At the rev-vdW-DF2 level, solid Al(C4H10O)Cl3 (C4H10O has SMILES CCOCC) (molecular crystal, space group P21/c, 4 formula units per primitive cell) shows a mean Al-Cl bond length of 2.132 Å, a mean Al-O bond length of 1.848 Å, a shortest intermolecular Cl-H contact of 2.78 Å, a shortest intermolecular Cl-Cl contact of 3.44 Å, a shortest intermolecular H-H contact of 2.30 Å and a shortest intermolecular Al-C contact of 4.07 Å.